Calculated properties

amorphous HfO2 with 6.7 OH per nm², reaction C3H9OSi* + H* → C3H10OSi at a full inhibitor layer of (dimethylamino)trimethylsilane (bound by SiMe3(NMe2) + H* → SiC3H9* + C2H7N; 2.5 per nm²), 1.19 nm² cell | transition-state theory on ωB97M-V//r2SCAN+rVV10 (remark: r2SCAN+rVV10 missed its lab check on layers' densities and losses; one patch of a glass that a learned potential made) | Arrhenius E_a of the forward reaction at 250 °C 0.78 eV | log10 of the first-order rate constant of the forward reaction in s⁻¹ at 250 °C 4.9 | lg(k_rev/s⁻¹), T = 250 °C 12.9 | Arrhenius activation energy for desorption of the gaseous product at 250 °C 1.45 eV | log10[k_des(product) (s⁻¹)] at 250 °C 4.4
adsorbed layer of C2H5 on Al-terminated Al3Ta(110), 1.4 nm² cell | rev-vdW-DF2 (remark: the surface itself rearranges; at best metastable in rev-vdW-DF2; may be far too high, as forms that rebuild the surface were set aside) | φ (coverage 9.3 nm⁻²) 3.99 eV
interstitial H near the interface of Si0.75Ge0.25 strained to Si(001), 1.3 Å into the Si0.75Ge0.25 from interface 1, bonded to 2 Si at charge +1, bonded to 1 Si at charge -1, Fermi level at the VBM of Si0.75Ge0.25, against H2 molecules | HISS (remark: one site in one model; not checked against measurements) | E_form(q = 0) 1.90 eV | E_form(q = -1) 2.49 eV
two-atom system of uncharged Ne and S in free space, lowest electronic state found, head-on collision, by centre-of-mass energy | scalar-relativistic r2SCAN (remark: not checked against measurements) | turning-point distance for a collision energy of 1 eV 2.045 Å | turning-point distance for a collision energy of 3 eV 1.684 Å | turning-point distance for a collision energy of 10 eV 1.273 Å | turning-point distance for a collision energy of 30 eV 1.016 Å | turning-point distance for a collision energy of 100 eV 0.774 Å | turning-point distance for a collision energy of 300 eV 0.577 Å
tetragonal (P42/nmc) Hf0.5Zr0.5O2 with Y on 6.25% of the cation sites and compensating vacancies on 1.56% of the O sites, clamped to the polar phase's (001) plane at -2% biaxial strain, in its own lowest orientation, one quasi-random Hf15Zr15Y2O63 cell | r2SCAN+rVV10 | cell volume normalized per cation site 32.76 Å³ | average in-plane stress (positive = tensile, negative = compressive) -6.8 GPa
the reaction CH3CH2CH2CH3* → CH3CH2CH2CH2* + H* on Al-terminated θ-CuAl2(001) | harmonic transition-state theory on r2SCAN+rVV10//rev-vdW-DF2 (remark: the same calculation in rev-vdW-DF2 missed its lab check on barriers) | base-10 logarithm of the forward reaction rate constant in s⁻¹ at 200 °C -1.4 | base-10 logarithm of the forward reaction rate constant in s⁻¹ at 300 °C 0.9 | base-10 logarithm of the forward reaction rate constant in s⁻¹ at 400 °C 2.6 | base-10 logarithm of the per-site reverse rate constant in s⁻¹ at 300 °C and unit coverages 4.1 | log10 of the probability of reaction per surface impingement from the gas at 300 °C -11.7
gaseous BFI⁻, singlet, anion of: fluoroiodoboron | ωB97X-D3(BJ) | d(B–F) 1.299 Å | d(B–I) 2.911 Å | θ(F–B–I) 96 degrees
the gas-phase reaction Sn(CF3)Cl3 → Sn(CF3)Cl2 + Cl | a collision-limit estimate on ωB97M-V//PBE0-D3(BJ) (remark: not checked against measurements) | maximum possible log10 k∞ at 200 °C, k∞ in s⁻¹ -21.7 | maximum possible log10 k∞ at 300 °C, k∞ in s⁻¹ -14.8 | maximum possible log10 k∞ at 400 °C, k∞ in s⁻¹ -10.0
the gas-phase dissociative ionization e⁻ + SiFClI → SiClI + F⁺ + 2 e⁻ | PBE0-D3(BJ)//ωB97X-D3(BJ) (remark: not checked against measurements) | 0 K thermochemical threshold energy 22.10 eV
the reaction Al(CH3)2Cl* → Al(CH3)2* + Cl* on Mo(111) | rev-vdW-DF2 (remark: this method missed its lab check) | E_a from the adsorbed reactant 0.27 eV | TS energy vs. gas-phase reactant -3.01 eV
Ir(cyclo[CCHCHCHCH])(CO)2/Ir(111) | r2SCAN+rVV10//rev-vdW-DF2 (remark: the same calculation in rev-vdW-DF2 missed its lab check) | E_f (vs. Ir(s), CH4(g), H2O(g), H2(g)) 7.72 eV
Rh on Ti's site in amorphous Ti42Si8N50, mean over sites | RPBE on r2SCAN geometries (remark: not checked against measurements; a learned potential made the glass; some hops don't start from their lowest state; some hops differ from the host atom's; other atoms move most in some hops; sites were chosen for an easy hop of the host's atom) | excess activation energy of vacancy-mediated hopping over Ti's own (hop barrier difference less vacancy binding) 0.11 eV
amorphous InGaZnO4 (cooled at 3 K/ps), O atom (neighbours Ga at 1.98 Å (which has 5 O), In at 2.16 Å (4 O), In at 2.22 Å (6 O), In at 2.32 Å (6 O)), defect-free, quenched sample 2, rearranged to a lower form, 1 eV broadening, energy scale calibrated to ZnO's measured peak | LAK with a full core hole on r2SCAN geometries (remark: such values missed their lab check; a learned potential made the glass) | O K-edge absorption onset at a cross section of 0.25 Mb 531.96 eV | centre of gravity of the oxygen K-edge X-ray absorption spectrum over 528–548 eV 538.06 eV | E_peak (O K-edge XAS, peak 1 of 3) 533.5 eV | O K-edge absorption peak energy (2nd of 3 peaks) 535.3 eV | E_peak (O K-edge absorption, peak 3 of 3) 537.4 eV
gas-phase negative ion formation via e⁻ + WSCl4 → WSCl3 + Cl⁻ | ωB97M-V//ωB97X-D3(BJ) (remark: not checked against measurements) | 0 K thermochemical threshold energy -0.82 eV
reaction NH3* → NH2* + H* on Ru(0001) precovered with 1.3 chd per nm², 1.59 nm² cell, chd: 1,3-cyclohexadiene | rev-vdW-DF2 (remark: the search may have missed a lower arrangement of the layer) | r(N···H) of the scissile bond in the transition structure 1.54 Å | magnitude of the imaginary vibrational wavenumber at the saddle point, slab kept rigid 1142 cm-1 | net Bader charge of the adsorbate at the transition state -0.28 e | ZPE correction to E_a,fwd -0.25 eV
zinc blende aluminium phosphide, magnesium replacing aluminum, charge -1, no free-carrier scattering, 1e20 defects/cm³ | HSE06 (partly with r2SCAN force constants) + T-matrix and Boltzmann transport (remark: the same calculation in r2SCAN missed its lab check on dopants that give free carriers; the defect's scattering is probably a little low) | mean phonon-defect scattering rate τ⁻¹ at a frequency of 1 THz 0.048 ns⁻¹ | mean phonon-defect scattering rate τ⁻¹ at a frequency of 1.5 THz 0.26 ns⁻¹ | mean phonon-defect scattering rate τ⁻¹ at a frequency of 2 THz 1.0 ns⁻¹ | mean phonon-defect scattering rate τ⁻¹ at a frequency of 3 THz 20 ns⁻¹ | mean phonon-defect scattering rate τ⁻¹ at a frequency of 4 THz 75 ns⁻¹ | mean phonon-defect scattering rate τ⁻¹ at a frequency of 6 THz 41 ns⁻¹